First-principles data

When N on O's site in rutile SnO2 (P42/mnm) (charge +2, spin 1/2, about C1 symmetry, nucleus: O with 1 N at 1.40 Å and 3 Sn at 2.20 to 2.44 Å, 1.4 Å from the atom with the most spin) is calculated with DD-PBE0 on HSE06 geometries (remark: this charge is never the stable one), the isotropic part of the ¹⁷O hyperfine tensor is -9.91 MHz, the ¹⁷O axial hyperfine parameter b with A∥ = a + 2b is -20.1 MHz, the CQ(¹⁷O) is -13.0 MHz and the net spin within the atom's Voronoi cell is 0.105 electrons.
When an oxygen-site vacancy (V_O) in rutile germania (P42/mnm) (charge +1, spin 1/2, about C2v symmetry, nucleus: Ge with 5 O at 1.78 to 1.85 Å, 3.7 Å from the atom with the most spin) is calculated with PBEsol on HSE06 geometries (remark: this charge is never the stable one), the CQ(⁷³Ge) is -20.9 MHz and the net spin within the atom's Voronoi cell is 0.055 electrons.
When Bi2 Pd2 Sr1 (P21/m) (r2SCAN cell and atomic positions, with c > a > b) is calculated with PBEsol + Boltzmann transport with a constant relaxation time (remark: the same calculation in r2SCAN missed its lab check on Hall coefficients for a constant mean free path; without dispersion, so weakly bound layers or chains may lie too far apart; a component's sign depends on the scattering that is assumed; so anisotropic that a polycrystal's value can lie far from the mean), the direction-averaged initial slope dρ_H/dB of the ordinary Hall resistivity at 295 K (negative if electron-like) is 3.47 ×10⁻¹⁰ m³/C.
When the reaction 2/3 AlH3(N(CH3)3)(g) + 1/2 [NiCl2]2(g) → Ni(s) + 2/3 AlCl3(g) + 2/3 N(CH3)3(g) + H2(g) is calculated with ωB97M(2) with measured sublimation enthalpies (remark: the same calculation in ωB97M-V missed its lab check), the ΔH_298K for the reaction is -2.33 eV.
When vacant O site in low-density amorphous InGaZnO4 (mass density 5.53 g/cm³) (site-averaged (4 sites), O site coordinated by 2 In + 1 Ga, EF = E_CBM, reference ½O2) is calculated with HSE06 hybrid DFT (remark: a learned potential made the glass; not checked against measurements), the E^f (q = +2) is 3.52 eV.
When the reaction Ru(tmm)(CO)3 → Ru(tmm)(CO)2* + CO* (Ru(tmm)(CO)3 = tricarbonyl(trimethylenemethane)ruthenium) at a full inhibitor layer of ethanol (bound by EtOH → C2H5O* + ½ H2; 6.7 per nm²) on bare TiN(100) surface (1.78 nm² supercell) is calculated with rev-vdW-DF2//r²SCAN+rVV10 (remark: not checked against measurements), the ETS − E(separated reactants) is 2.16 eV, the change in transition-state energy due to the inhibitor (inhibited − uninhibited, most favorable site on each) is 2.46 eV and the reaction energy from the separated reactants to the adsorbed products is 1.05 eV.
When the gas-phase bond fission of PbBr3 yielding PbBr2 + Br is calculated with CCSD(T)//ωB97X-D3(BJ) (remark: not checked against measurements), the bond dissociation energy at 0 K is 0.74 eV.
When the band of the O-H stretch of hydrogen-bonded OH bonded to two Ga (the 3rd highest in wavenumber of 4 such; 2 modes per cell) on hydroxylated β-Ga2O3(010) surface with 5.8 terminal and 5.8 bridging OH groups per nm² (cell area 1.4 nm²) is calculated with GGA-PBEsol (remark: not checked against measurements; rough, from few k-points), the per-cell infrared absorption intensity summed over x and y in the surface plane is 3200 km/mol.
When the gas-phase reaction MoO2(tBu-amd)2 → MoO(tBu-amd)2 + O (tBu-amd: N,N'-di-tert-butylacetamidinato) is calculated with ωB97M(2)//PBE0-D3(BJ) (remark: not checked against measurements; the functionals disagree widely), the bond dissociation enthalpy, ΔH_298 is 530.1 kJ/mol.
When a slab model of the orthorhombic Pca21 HfO2 (011) surface (free-standing, 8 cation layers) (P ∥ c, 1×2 cell, 1 O²⁻ moved (P− face → P+ face) per 74 Å²) is calculated with r²SCAN+rVV10 (remark: not checked against measurements), the mean cation q_Bader (cation layer 1 from the +P face) is 2.58 e, the mean cation q_Bader (cation layer 2 from the +P face) is 2.65 e, the mean cation q_Bader (cation layer 3 from the +P face) is 2.66 e, the mean cation q_Bader (cation layer 4 from the +P face) is 2.66 e, the mean cation q_Bader (cation layer 5 from the +P face) is 2.66 e and the mean cation q_Bader (cation layer 6 from the +P face) is 2.65 e.
We ran r²SCAN + Boltzmann transport with a constant mean free path on Mo1 N1 Ta1 (P4/nmm) (crystal structure from r2SCAN) (remark: this method missed its lab check; the lattice has imaginary phonons at 295 K in one or more functionals; so anisotropic that a polycrystal's value can lie far from the mean) and found that its normal Hall coefficient at 295 K (low field along a, negative for n-type conduction) is -3.78 ×10⁻¹⁰ m³/C, its low-field ordinary RH (295 K, H ∥ c) is -1.50 ×10⁻¹⁰ m³/C and its direction-averaged initial slope dρ_H/dB of the ordinary Hall resistivity at 295 K (negative if electron-like) is -3.02 ×10⁻¹⁰ m³/C.
We ran r2SCAN meta-GGA on interstitial Li at the I1 stacking fault on (0001) in aluminum nitride (AlN) (P63mc) (defect charge of +1) and found that its Q_Bader(Li), lowest-energy fault site is 0.82 e, its distance between lithium and its closest atom at the energetically most favorable site in the fault is 1.841 Å, its Bader charge on Li in the bulk-like region far from the fault is 0.84 e and its nearest-neighbor distance of Li far from the fault is 1.919 Å.
When pseudomorphic Ta on Ir(111) (3 monolayers) is calculated with r²SCAN+rVV10, the surface work function is 5.53 eV, the shortest adlayer–Ir(substrate) interatomic distance, first adlayer is 2.76 Å, the Bader charge per atom in the first layer is 0.48 e, the absolute value of the Hirshfeld-projected spin moment per atom, top layer is 0.00 μ_B and the surface d-band center vs. EF, top layer is 1.03 eV.
When methoxo(methyl)bis(methylcyclopentadienyl)hafnium adsorbed on a full inhibitor layer of bis(dimethylamino)dimethylsilane (bound by SiMe2(NMe2)2 → SiC4H12N* + C2H6N*; 1.3 per nm²) on bare W(110) slab (1.48 nm² supercell) is calculated with optB88-vdW//r²SCAN+rVV10 (remark: not checked against measurements), the molecular adsorption energy, E(surface + molecule) − E(surface) − E(molecule) is -0.97 eV.
We ran r²SCAN+rVV10 on an unsupported (210) nanosheet comprising 8 cationic layers of antipolar Pbca-Hf0.5Zr0.5O2 (hkl relative to a 10.0 Å × 5.2 Å × 5.1 Å cell, alternating Hf and Zr cation planes, unpassivated) (remark: not checked against measurements) and found that its CN_eff (cation layer 1 from the higher-E_vac side) is 5.3, its CN_eff (cation layer 2 from the higher-E_vac side) is 6.7, its CN_eff (cation layer 3 from the higher-E_vac side) is 6.9, its CN_eff (cation layer 4 from the higher-E_vac side) is 6.8, its CN_eff (cation layer 5 from the higher-E_vac side) is 6.8 and its CN_eff (cation layer 6 from the higher-E_vac side) is 6.9.
When an O atom (neighbours Zn at 1.92 Å (which has 3 O), Zn at 2.05 Å (4 O), Zn at 2.06 Å (4 O), In at 2.18 Å (5 O); 2.78 Å from the defect) at an O vacancy (charge +2; the missing O was bonded to 4 Zn; nearest metals Zn at 2.4 Å, Zn at 2.5 Å, Zn at 2.5 Å, Zn at 2.6 Å and Zn at 2.8 Å) in amorphous In-Zn mixed oxide with a molar In-to-Zn ratio of 1:3 is calculated with r2SCAN meta-GGA (remark: such values missed their lab check; a learned potential made the glass), the electric quadrupole coupling constant C_Q of the O-17 nucleus is -2.20 MHz and the η (EFG) is 0.34.
We ran r²SCAN ΔSCF on a Zn atom (neighbours O at 1.91, 1.95 and 2.02 Å; H at 1.72 Å; nearest metal Zn at 2.98 Å; 1.72 Å from the defect) at an O vacancy holding two H (charge +2; as one H on metal and a hydroxyl; the missing O was bonded to 1 In, 1 Ga and 2 Zn; nearest metals In at 1.8 Å, Zn at 2.0 Å, Zn at 2.2 Å, Ga at 2.4 Å and Zn at 3.6 Å) in amorphous InGaZnO_x (In/Ga/Zn molar ratio 2/1/1) (remark: not checked against measurements; a learned potential made the glass; without the cell's charged background, about 0.2 eV higher per unit of positive charge) and found that its Zn 2p BE shift vs. mean Zn BE of the defect-free film is 0.30 eV.
We ran r²SCAN+rVV10 on polar orthorhombic (Pca21) HfO2 with Be on 3.12% of the cation sites and compensating vacancies on 1.56% of the O sites (stress-free, one quasi-random Hf31BeO63 cell) and found that its mean qB(Be) is 1.76 e, its mean qB(Hf) is 2.73 e and its mean qB(O) is -1.37 e.
We ran RPBE ΔSCF on r²SCAN+rVV10 geometries on a C atom (bonded to 3 H and N; C-N 1.48 Å; one of 4 alike) of gaseous tris(dimethylamido)aluminium dimer ([Al(NMe2)3]2) (free molecule) (remark: its lab check passed, but lacked some of these elements) and found that its C 1s core-electron binding energy (CEBE) relative to vacuum after calibration to a single measured line is 291.10 eV and its C 1s BE shift from C with 4 bonded H neighbors in CH4 vapor is 0.26 eV.
We ran r²SCAN+rVV10 on one Ir atom on free-standing monolayer 1T-HfS2 with two S vacancies, one in each face and as close as they can be (at the transition state for passing through) (remark: the spin state depends on the k-mesh) and found that its Hirshfeld atomic spin moment, Ir is 0.01 μ_B and its total magnetization is 1 μ_B.
We ran RPBE//rev-vdW-DF2 on Ta(CH3OH)(NH2)* → Ta(NH2)* + CH3OH* on TaN(10-11) (ε phase, N-term.) (remark: this method puts whole depositions too far uphill) and found that its reaction energy for separately adsorbed reactants and products is -0.03 eV.
When a surface Ir atom (bonded to 9 Ir, and to O of the adsorbate; 0.1 Å above the adsorbate-free surface's top heavy atom; one of 2 alike) beside the adsorbed product of the step H2O → OH* + H* (H2O dissociates at a bond to H) on bare Ir(111) (coverage 0.98 per nm²) is calculated with r²SCAN on r²SCAN+rVV10 geometries (remark: the product may have lower forms), the ground-state Bader charge of Ir is 0.15 e and the Bader charge on Ir in the core-hole state, including the charge of the hole is -0.01 e.
When an aluminum-site vacancy (V_Al) in Al3 Ni5 (Cmmm) (in the setting with a < b) is calculated with GGA-PBEsol (remark: the same calculation in r2SCAN missed its lab check on diffusion in compounds), the E_f,eff (300 °C, stoichiometric composition) is 1.52 eV.
We ran r²SCAN-D4//ωB97X-D3(BJ) on gaseous Ru(NMe2)2 (name: bis(dimethylamido)ruthenium) (remark: not checked against measurements) and found that its ionisation energy (vertical) is 6.43 eV, its adiabatic ionization potential is 6.21 eV and its vertical electron affinity is 0.53 eV.
We ran r2SCAN meta-GGA on Sn on Ga's site with added F near the interface of amorphous SiO2 on amorphous InGaZnO4 (model 2) (3.9 Å from interface 1 on the amorphous InGaZnO4 side) (remark: one site in one model; not checked against measurements) and found that its energy required to remove the F atom to a free atom, with the Fermi level at the VBM of amorphous InGaZnO4 is 1.94 eV, its detachment energy of fluorine as a free atom when the Fermi level lies at midgap of amorphous InGaZnO4 is 2.70 eV and its Eb(F) at EF = EC of a-InGaZnO4 (vs. free F atom, Eb > 0 means bound) is 3.45 eV.
When a free-standing 1.86 nm thick (111) film of copper (Cu) (Fm-3m) (9-atomic-layer slab, ordered O adsorption on the top side at 9 × 10¹⁴ atoms/cm², conduction along [10-1] at 300 K, site-projected within atomic spheres) is calculated with r2SCAN meta-GGA (remark: magnetic here, unlike the bulk, perhaps spuriously; functionals differ widely on its moments), the ballistic conductance projected onto the O adsorbate, normalized to the total is 3.9 %, the G_layer/G_total (ballistic, layer 1 from the top) is 9.1 %, the G_layer/G_total (ballistic, layer 2 from the top) is 9.7 %, the G_layer/G_total (ballistic, layer 3 from the top) is 10.9 %, the G_layer/G_total (ballistic, layer 4 from the top) is 11.1 % and the G_layer/G_total (ballistic, layer 5 from the top) is 11.0 %.
We ran binary-encounter-Bethe (BEB) theory on Hartree-Fock orbitals with an ωB97M-V threshold on gaseous Y(OMe) (name: methoxoyttrium) (remark: not checked against measurements; Hartree-Fock's electronic state may differ from DFT's) and found that its electron-impact TICS at 8 eV is 1.73 Å², its electron-impact TICS at 10 eV is 3.20 Å², its electron-impact TICS at 12 eV is 4.24 Å², its electron-impact TICS at 15 eV is 5.60 Å², its electron-impact TICS at 20 eV is 7.31 Å² and its electron-impact TICS at 30 eV is 9.21 Å².
We ran HSE06 ΔSCF on r²SCAN geometries on an O atom (neighbours Ga at 1.83 Å (which has 4 O), Ga at 1.92 Å (4 O), Ga at 2.15 Å (5 O)) in amorphous InGaZnO_x (In/Ga/Zn molar ratio 1/4/1) (no defects, quench #2) (remark: not checked against measurements; a learned potential made the glass) and found that its O 1s BE shift vs. mean O BE of the defect-free film is 0.12 eV.
When a Si atom (in ClSi; bonded to Cl, and to 3 Rh of the surface) of reacted SiH3Cl (split into ClSi (on Rh) and 3 × H (on Rh)) on Rh(111) (clean surface) (θ = 1.01 nm⁻²) is calculated with RPBE ΔSCF on r²SCAN+rVV10 geometries (remark: not checked against measurements; other products may be lower), the ΔBE(Si 2p3/2) vs. Si bonded to 3 H and Cl in SiH3Cl(g) (adsorbate-free surface work function added) is -3.27 eV.
When SiH2I2* dissociation to SiH2I* + I* over Si-terminated TiSi(210) (lattice constants b < c < a) is calculated with r²SCAN+rVV10//rev-vdW-DF2 (remark: the same calculation in rev-vdW-DF2 missed its lab check; it probably has a faster way to split; no saddle, as the path falls straight to the products), the energy barrier of the proposed pathway from the adsorbed reactant is 0.13 eV and the top of the proposed energy profile, with the gas-phase reactant as the zero of energy is -1.90 eV.
We ran r²SCAN+rVV10 on vacancy-compensated Y-doped Pca2₁ Hf0.5Zr0.5O2, Y on 6.25% of cation sites and vacancies on 1.56% of O sites (coherently strained (001) film, -3% biaxial, disorder represented by one Hf15Zr15Y2O63 quasirandom cell, single ferroelectric domain, 1-axis long, 3-axis parallel to the fluorite-referenced polarization) (remark: not checked against measurements) and found that its e31 piezoelectric coefficient is -0.34 C m⁻², its e32 piezoelectric coefficient is -1.91 C m⁻², its e15 piezoelectric coefficient is 0.09 C m⁻² and its e24 piezoelectric coefficient is 0.85 C m⁻².
We ran r²SCAN+rVV10 on r²SCAN geometries on Ru_i in amorphous La2Si2O7 (charge state 0, averaged over the lowest-energy site in each cell) (remark: not checked against measurements; a learned potential made the glass) and found that its solution energy referenced to bulk Ru is 3.27 eV and its solution energy relative to an isolated Ru atom is -3.40 eV.